HSE predicts that MgZr2Rh [P4mm] has a C13 of 66.89 GPa, a C33 of 124.6 GPa, a C44 of 67.33 GPa, a Poisson's ratio (Voigt–Reuss–Hill average) of 0.258, a longitudinal wave velocity of the polycrystalline aggregate of 5.136 km/s and an isotropic aggregate V_S of 2.934 km/s.

GGA-PBEsol gives Cd4MgSeTe4 [R3m, No. 160] a C13 of 28.76 GPa, a C33 of 67.10 GPa, a C44 of 11.65 GPa, a Poisson's ratio (Voigt–Reuss–Hill average) of 0.352, a longitudinal wave velocity of the polycrystalline aggregate of 3.331 km/s and an isotropic aggregate V_S of 1.590 km/s.

GGA-PBEsol predicts that AuSn2Sb [R-3m, No. 166] has a C13 of 62.74 GPa, a C33 of 86.16 GPa, a C44 of 44.78 GPa, a directionally averaged bare plasma frequency of 7.686 eV, an intraband plasma energy for polarisation parallel to the c axis of 7.890 eV and a directionally averaged resistivity–mean free path product of 10.46 10⁻¹⁶ Ω m².

GGA-PBEsol gives GeSi4C5 [P3m1, No. 156] a C13 of 57.19 GPa, a C33 of 530.3 GPa, a C44 of 150.6 GPa, a Poisson's ratio (Voigt–Reuss–Hill average) of 0.175, a hardness (Vickers, empirical estimate) of 26.86 GPa and a longitudinal wave velocity of the polycrystalline aggregate of 10.87 km/s.

r²SCAN predicts that Sr3Ag2Mg2P4 [P-3m1] has a C13 of 28.63 GPa, a C33 of 93.65 GPa, a C44 of 39.63 GPa, a Poisson's ratio (Voigt–Reuss–Hill average) of 0.219, a longitudinal wave velocity of the polycrystalline aggregate of 5.256 km/s and an isotropic aggregate V_S of 3.151 km/s.

GGA-PBEsol predicts that LiYTe2 [P4/mmm, No. 123] has a C13 of 19.85 GPa, a C33 of 136.5 GPa, a C44 of 16.33 GPa, a Poisson's ratio (Voigt–Reuss–Hill average) of 0.276, a longitudinal wave velocity of the polycrystalline aggregate of 3.956 km/s and an isotropic aggregate V_S of 2.200 km/s.

GGA-PBEsol gives ScZnPO [P4/nmm, No. 129] a C13 of 46.62 GPa, a C33 of 148.4 GPa, a C44 of 5.81 GPa and a Poisson's ratio (Voigt–Reuss–Hill average) of 0.370.

GGA-PBEsol predicts that BaIrNiCu [R3m] has a C13 of 23.91 GPa, a C33 of 129.7 GPa, a C44 of 10.19 GPa, a directionally averaged bare plasma frequency of 2.931 eV, a Drude ħω_p (ab-plane component) of 3.425 eV and an intraband plasma energy for polarisation parallel to the c axis of 1.520 eV.

GGA-PBEsol predicts that CoAlF6 [R-3, No. 148] has a C13 of 26.99 GPa, a C33 of 129.8 GPa, a C44 of 61.27 GPa, a highest spin magnetic moment among all atomic sites of 3.105 Bohr magnetons, a Poisson's ratio (Voigt–Reuss–Hill average) of 0.028 and a longitudinal wave velocity of the polycrystalline aggregate of 5.107 km/s.

HSE gives MoNiCu [P-6m2] a C13 of 110.2 GPa, a C33 of 527.8 GPa, a C44 of 70.01 GPa, a Poisson's ratio (Voigt–Reuss–Hill average) of 0.305, a longitudinal wave velocity of the polycrystalline aggregate of 6.122 km/s and an isotropic aggregate V_S of 3.240 km/s.

GGA-PBEsol predicts that YCuAu2 [P4/mmm, No. 123] has a C13 of 100.9 GPa, a C33 of 135.2 GPa, a C44 of 23.50 GPa, a Poisson's ratio (Voigt–Reuss–Hill average) of 0.408, a longitudinal wave velocity of the polycrystalline aggregate of 3.368 km/s and an isotropic aggregate V_S of 1.328 km/s.

GGA-PBEsol gives NbRh2Zn [P4/mmm, No. 123] a C13 of 197.4 GPa, a C33 of 253.4 GPa, a C44 of 105.4 GPa, a directionally averaged bare plasma frequency of 6.698 eV, a Drude ħω_p (ab-plane component) of 6.638 eV and an intraband plasma energy for polarisation parallel to the c axis of 6.816 eV.

HSE gives ScRh2Pt [P4/mmm, No. 123] a C13 of 164.4 GPa, a C33 of 315.6 GPa, a C44 of 145.9 GPa, a Poisson's ratio (Voigt–Reuss–Hill average) of 0.274, a longitudinal wave velocity of the polycrystalline aggregate of 5.437 km/s and an isotropic aggregate V_S of 3.034 km/s.

DFT-LDA predicts that Be2SSe [I-42d, No. 122] has a C13 of 63.33 GPa, a C33 of 152.2 GPa, a C44 of 77.97 GPa, a Poisson's ratio (Voigt–Reuss–Hill average) of 0.226, a longitudinal wave velocity of the polycrystalline aggregate of 7.043 km/s and an isotropic aggregate V_S of 4.190 km/s.

GGA-PBEsol gives Li2MgZnAs2 [P-4m2, No. 115] a C13 of 29.30 GPa, a C33 of 102.9 GPa, a C44 of 41.92 GPa, a Poisson's ratio (Voigt–Reuss–Hill average) of 0.203, a longitudinal wave velocity of the polycrystalline aggregate of 5.254 km/s and an isotropic aggregate V_S of 3.208 km/s.

GGA-PBEsol predicts that ScCdGa [P-6m2, No. 187] has a C13 of 46.36 GPa, a C33 of 121.8 GPa, a C44 of 53.72 GPa, a directionally averaged bare plasma frequency of 4.662 eV, a Drude ħω_p (ab-plane component) of 4.358 eV and an intraband plasma energy for polarisation parallel to the c axis of 5.216 eV.

GGA-PBEsol predicts that In5AlP6 [R3, No. 146] has a C13 of 38.23 GPa, a C33 of 136.9 GPa, a C44 of 27.71 GPa, a Poisson's ratio (Voigt–Reuss–Hill average) of 0.293, a hardness (Vickers, empirical estimate) of 5.058 GPa and a longitudinal wave velocity of the polycrystalline aggregate of 5.064 km/s.

N12 gives AuRhO2 [P6_3/mmc, No. 194] a C13 of 148.6 GPa, a C33 of 356.8 GPa, a C44 of 34.78 GPa, a Poisson's ratio (Voigt–Reuss–Hill average) of 0.365, a longitudinal wave velocity of the polycrystalline aggregate of 4.817 km/s and an isotropic aggregate V_S of 2.220 km/s.

GGA-PBEsol gives MgCd2Be2Te5 [I-4m2] a C13 of 38.12 GPa, a C33 of 69.77 GPa, a C44 of 21.17 GPa, a Poisson's ratio (Voigt–Reuss–Hill average) of 0.324, a longitudinal wave velocity of the polycrystalline aggregate of 3.693 km/s and an isotropic aggregate V_S of 1.887 km/s.

GGA-PBEsol gives HgZn2S3 [R3m, No. 160] a C13 of 48.37 GPa, a C33 of 136.2 GPa, a C44 of 21.55 GPa, a Poisson's ratio (Voigt–Reuss–Hill average) of 0.339, a longitudinal wave velocity of the polycrystalline aggregate of 4.304 km/s and an isotropic aggregate V_S of 2.124 km/s.

GGA-PBEsol predicts that MgY2Sc [P4/mmm, No. 123] (remark: doubtful: it relaxed to a cell whose proportions differ from the given one's by over 8%) has a C13 of 40.52 GPa, a C33 of 45.93 GPa, a C44 of 35.24 GPa, a directionally averaged bare plasma frequency of 2.726 eV, a Drude ħω_p (ab-plane component) of 2.877 eV and an intraband plasma energy for polarisation parallel to the c axis of 2.393 eV.

DFT-LDA predicts that K2PbSnP2 [P3m1, No. 156] has a C13 of 17.75 GPa, a C33 of 46.28 GPa, a C44 of 18.92 GPa, a Poisson's ratio (Voigt–Reuss–Hill average) of 0.236, a longitudinal wave velocity of the polycrystalline aggregate of 3.622 km/s and an isotropic aggregate V_S of 2.129 km/s.

GGA-PBEsol predicts that V2RhC [R3m, No. 160] has a C13 of 171.3 GPa, a C33 of 470.6 GPa, a C44 of 89.42 GPa, a directionally averaged bare plasma frequency of 4.195 eV, a Drude ħω_p (ab-plane component) of 4.748 eV and an intraband plasma energy for polarisation parallel to the c axis of 2.776 eV.

GGA-PBEsol predicts that CsLiCdSe2 [I-4m2, No. 119] has a C13 of 14.25 GPa, a C33 of 35.89 GPa, a C44 of 12.92 GPa, a Poisson's ratio (Voigt–Reuss–Hill average) of 0.244, a longitudinal wave velocity of the polycrystalline aggregate of 3.000 km/s and an isotropic aggregate V_S of 1.744 km/s.